Computed values

LAK on r2SCAN geometries predicts that an O atom (bonded to 2 In and 1 Ga at 1.93 to 2.19 Å) in amorphous InGaZnO4 (defect-free, quenched sample 4) (remark: such values missed their lab check; a learned potential made the glass) has a quadrupole coupling C_Q of ¹⁷O of 3.87 MHz.